We ran r2SCAN on GaSb (space group F-43m) doped with 5.5×10²⁰ cm⁻³ Sn occupying 3.12% of the Sb sublattice (periodic array of neutral dopants, at the undoped r2SCAN+rVV10 lattice, no spin-orbit coupling) (remark: not checked against measurements) and found that its depth of the Fermi level below the VBM (pristine host, same hole density, compensating jellium) is 0.253 eV. When Si3Ge (P-4m2) with B on 0.521% of the Si sites (1.9×10²⁰ cm⁻³) (ordered alloy, periodic array of neutral dopants, site beside 4 Si, at the undoped r2SCAN lattice, site symmetry -42m, no spin-orbit coupling) is calculated with LAK on r²SCAN geometries (remark: not checked against measurements; another form is close in energy, and other methods may prefer it), the Fermi level depth below the valence band maximum (undoped host, rigid-band approximation, same hole concentration) is 0.120 eV and the electronic density of states at E<sub>F</sub> from the undoped band structure, held rigid with the same number of valence band holes is 2.6e+21 per eV per cm³.